Calculated properties

## La2Se2HF (space group P-6m2)
SevenNet-l3i5 (machine-learned potential) results
second-order elastic constant C44: 36.87 GPa
Voigt-Reuss-Hill Poisson ratio ν_VRH: 0.276
longitudinal wave velocity of the polycrystalline aggregate: 4.539 km s⁻¹
transverse sound velocity vt of the polycrystalline aggregate: 2.526 km s⁻¹
Debye temperature (elastic): 305.3 K

## ScMgAl (space group Imma, orthorhombic)
MS2 results
cell volume per atom: 20.3 Å³/atom

## CdHg2TeSSe (space group P21, monoclinic)
r2SCAN meta-GGA results
formation enthalpy: -0.38 eV per atom

## Mn2GeSe4 (space group Cmmm, orthorhombic)
r2SCAN meta-GGA results
remark: not the ground state; without LO-TO splitting
maximum zone-center phonon frequency (no LO-TO splitting): 249 1/cm

## Ga3AlN3P (space group R3m), +2% biaxial strain in the (0001) plane
DFT (PBEsol) results
strain energy per atom: 10.58 meV atom⁻¹
mean in-plane stress (negative in compression): 6.344 GPa

## La2Au3Zn (space group Pmm2, orthorhombic)
DFT (PBEsol) results
wavenumber of the lowest-lying optical phonon at the Brillouin zone centre (negative if imaginary): 53.15 1/cm

## AlB2-type zirconium diboride, +2.25% shear strain between [11-20] and [1-100]
HSE06 hybrid DFT results
density of electronic states g(E) within roughly 0.2 eV on either side of the Fermi level: 0.081 states/eV per atom
strain energy per atom: 4.501 meV atom⁻¹
τ: 6.338 GPa

## TaMo2 (space group Fd-3m)
HSE06 hybrid DFT results
cell volume per atom: 16.8 Å³/atom

## TiIr2In (space group I4/mmm, tetragonal), on the lattice of HfIr2In
DFT (PBEsol) results
calculated energy gap: 0.00 eV

## Sr3CaRh6Zn2 (space group R3m)
rev-vdW-DF2 results
density of electronic states g(E) within roughly 0.4 eV on either side of the Fermi level: 0.898 states/eV per atom

## Sr5Sb2OTe (space group P4/mmm)
r2SCAN meta-GGA results
mh* (harmonic average over directions): 0.275 m_e

## NiAg8 (space group I4/mmm, tetragonal)
PET-OMat-S (machine-learned potential) results
remark: without LO-TO splitting
maximum zone-center phonon frequency (no LO-TO splitting): 158 1/cm

## SrZrO2S (space group P4mm, tetragonal)
SevenNet-l3i5 (machine-learned potential) results
Voigt–Reuss–Hill shear modulus: 36.68 GPa
modulus of elasticity (Hill average): 96.99 GPa
second-order elastic constant C11: 184.5 GPa
second-order elastic constant C12: 64.33 GPa
second-order elastic constant C13: 68.73 GPa
second-order elastic constant C33: 92.79 GPa

## lanthanum hafnate (La2Hf2O7) (space group C2/m, monoclinic)
LDA+U results
cell volume per atom: 17.3 Å³/atom

## CaZr2Ir2 (space group I4/mmm, tetragonal)
LAK results
formation enthalpy: -0.84 eV per atom

## VMoPtNi (space group Pmmm, orthorhombic)
DFT (PBEsol) results
cell volume per atom: 13.2 Å³/atom

## Cs2WOCl5 (space group I4mm, tetragonal)
DFT (PBEsol) results
cell volume per atom: 28.7 Å³/atom

## MnCuZn6 (space group P4/mmm, tetragonal), -1% biaxial strain in the (001) plane
HSE06 hybrid DFT results
wavenumber of the lowest-lying optical phonon at the Brillouin zone centre (negative if imaginary): 82.71 1/cm

## η-Ti3N2
RPA@PBEsol results
remark: doubtful: it includes the strain energy of another functional's geometry
formation enthalpy: -1.49 eV per atom

## RuPt (space group Pm-3m)
DFT (PBEsol) results
remark: without LO-TO splitting
maximum zone-center phonon frequency (no LO-TO splitting): 173 1/cm

## Ba3Lu2O7 (space group I4/mmm, tetragonal), +2% biaxial strain in the (110) plane, other dimensions held
MACE-MPA-0 (machine-learned potential) results
remark: without LO-TO splitting
maximum zone-center phonon frequency (no LO-TO splitting): 496 1/cm

## Bi4Se3O4 (space group Amm2, orthorhombic), -3.6% biaxial strain in the (010) plane, other dimensions held
r2SCAN meta-GGA results
wavenumber of the lowest-lying optical phonon at the Brillouin zone centre (negative if imaginary): 35.86 1/cm

## Cr2InB (space group P63/mmc, hexagonal)
PET-OMat-S (machine-learned potential) results
second-order elastic constant C44: 90.74 GPa
Voigt-Reuss-Hill Poisson ratio ν_VRH: 0.208
longitudinal wave velocity of the polycrystalline aggregate: 5.767 km s⁻¹
transverse sound velocity vt of the polycrystalline aggregate: 3.503 km s⁻¹
Debye temperature (elastic): 487.7 K

## Hg2SnGeP4 (space group I-4)
SCAN0 results
cell volume per atom: 23.2 Å³/atom